Compound & Space group & System & Method & Remark & Result & experiment \\
\hline
monoclinic Mn2K7RbO6 & C2/m & - & PBE+U & - & formation enthalpy -1.47 eV/atom & - \\
Cd$_3$S$_2$Se & Cm, #8 & - & MACE-MPA-0 (machine-learned potential) & - & cell volume per atom 27.6 Å^3/atom & - \\
1T-SnSe$_2$ & - & -0.5% biaxial strain parallel to (0001) & PBE+D3(BJ) & - & lattice parameter a 3.822 Å; unit-cell parameter c 6.042 Å; calculated density 6.009 g/cc; average nearest-neighbour interatomic distance 2.726 Å; shortest bond length from Sn to its first coordination sphere 2.726 Å; longest Sn–X distance (X = first-shell neighbor) 2.726 Å & unstrained SnSe2 (P-3m1): a = 3.81, c = 6.14 Å (single crystal); unstrained SnSe2 (trigonal, P-3m1): density = 6.01 g/cm³ \\
CsRbPb2Cl6 & P4/mmm & - & DFT-PBEsol & - & cell volume per atom 35.1 Å^3/atom & - \\
HfSn2SSe5 & - & sheet, -1.5% biaxial strain in its plane & DFT (LDA) & - & ionisation energy 5.83 eV & - \\
intermetallic PtCuAl$_2$ & P2/m, #10 & - & DFT-r2SCAN & - & DOS within ~0.2 eV of E$_F$ 0.297 states/eV per atom; average electron speed at the Fermi level 7.992 10⁵ m/s & - \\
BaAl$_2$HfO$_6$ (barium aluminum hafnium oxide) & P4/mmm, #123 & at 5 GPa & DFT-PBEsol & doubtful & hole effective mass (harmonic mean over directions) 2.042 m₀ & - \\
Hf$_2$ZrTiSi$_4$ (hafnium zirconium titanium silicide) & Pm, #6 & - & r2SCAN+SOC & doubtful: it includes the strain energy of another functional's geometry & formation enthalpy -0.86 eV/atom & - \\
NaVPO$_5$ & C2/c, #15 & NSP calculation & DFT-r2SCAN & - & DOS within ~0.4 eV of E$_F$ 0.481 states/eV per atom; energy difference E − E$_{FM}$ (reference initialized as FM) 498.7 meV per V atom & - \\
MnFe3N & P4/mmm & - & DFT (LDA) & doubtful: it includes the strain energy of another functional's geometry & formation enthalpy -0.22 eV/atom & - \\
Ge$_3$Si & P-3m1, #164 & +2% (11-20) biaxial strain, out-of-plane dimension fixed & PET-OMAD-S (machine-learned potential) & - & ΔE vs. the undeformed cell 9.251 meV atom⁻¹; mean in-plane normal stress in the tension-positive convention 3.177 GPa & - \\
ZrTa$_5$C$_6$ (zirconium tantalum carbide) & P-3m1, #164 & - & DFT-PBEsol & - & cell volume per atom 11.2 Å^3/atom & - \\
FeNi$_3$B$_3$ (iron nickel boride) & Cc, #9 & -0.8% biaxial strain parallel to (001) & DFT-PBE & - & longest Fe–X distance (X = first-shell neighbor) 2.143 Å; (001) out-of-plane strain 0.734 % & - \\
YBiTe$_3$ (yttrium bismuth telluride) & R3m, #160 & - & HSE06@PBE & - & calculated bandgap energy 1.23 eV & - \\
Pb$_2$TiNbO$_6$ (lead titanium niobium oxide) & P4/mmm, #123 & -1.5% biaxial strain parallel to (001) & MACE-MPA-0 (machine-learned potential) & - & ΔE vs. the undeformed cell 5.525 meV atom⁻¹; mean in-plane normal stress in the tension-positive convention -4.567 GPa & - \\
GaScN$_2$ (gallium scandium nitride) & P3m1, #156 & - & MACE-MPA-0 (machine-learned potential) & - & total-energy difference E − E_P-6m2 -38.58 meV atom⁻¹ & - \\
intermetallic Ni$_2$InSn & Fm-3m, #225 & +2% (001) biaxial strain, out-of-plane dimension fixed & SCAN & - & calculated bandgap energy 0.00 eV & - \\
AgGaOTe & R3m & - & SCAN & - & DOS within ~0.2 eV of E$_F$ 0.292 states/eV per atom & - \\
WMoRh3Al7 & P312 & - & DFT-PBE & - & formation enthalpy -0.37 eV/atom & - \\
α-Sn2P2O7 & P21/c & -1.5% biaxial strain in the (001) plane & DFT-PBEsol & - & longest Sn–X distance (X = first-shell neighbor) 2.256 Å; (001) out-of-plane strain 0.561 % & - \\
CdZnS$_2$ (cadmium zinc sulfide) & R3m, #160 & - & DFT-r2SCAN & - & calculated density 4.485 g/cc; average nearest-neighbour interatomic distance 2.385 Å & - \\
fcc NiH & - & - & DFT-r2SCAN & doubtful & DOS within ~0.2 eV of E$_F$ 0.379 states/eV per atom & - \\
CuAu-ordered Ga2PAs & P-4m2 & +1.6% biaxial strain in the (001) plane & GFN1-xTB (tight binding) & - & cell volume per atom 23.5 Å^3/atom & - \\
ScPb2TaSe6 & Fm-3m & - & DFT-PBE & without LO-TO splitting & highest-frequency Γ mode without LO–TO splitting 273 cm^-1 & - \\
intermetallic AlIn & P4/mmm, #123 & uniaxially strained by +4.5% along [001] & DFT (LDA) & - & calculated bandgap energy 0.00 eV & - \\
intermetallic ZnPb$_2$ & I4/mcm, #140 & - & DFT-PBE & - & calculated density 10.04 g/cc; average nearest-neighbour interatomic distance 3.035 Å; lattice parameter a 7.534 Å; unit-cell parameter c 5.593 Å; Pb-site bond length averaged over the 15 nearest neighbours 3.574 Å & - \\
Al$_2$AsSb & P-4m2, #115 & uniaxially strained by +2% along [110] & DFT-HSE06 & - & calculated lowest direct bandgap 1.363 eV & - \\
CsAgO (cesium silver oxide) & I4/mmm, #139 & +2% (001) biaxial strain, out-of-plane dimension fixed & PET-MAD-S 1.6 (machine-learned potential) & without LO-TO splitting & highest-frequency Γ mode without LO–TO splitting 478 cm^-1 & - \\
Nb$_3$HfO$_8$ (niobium hafnium oxide) & C222, #21 & - & SevenNet-0 (machine-learned potential) & doubtful: it relaxed to a cell whose proportions differ from the given one's by over 8%; without LO-TO splitting & highest-frequency Γ mode without LO–TO splitting 653 cm^-1 & - \\
AgAl & R-3m & - & AM05 & - & DOS within ~0.2 eV of E$_F$ 0.339 states/eV per atom; average electron speed at the Fermi level 9.072 10⁵ m/s & - \\
Ba4PbSn5O15 & P4/mmm & +6.75% shear strain between [100] and [001] & DFT-PBE & - & CBM effective mass 0.17 m₀ & - \\
Ir2PtNiSi4 & Pm & -3% biaxial strain in the (100) plane & DFT-r2SCAN & - & cell volume per atom 13.5 Å^3/atom & - \\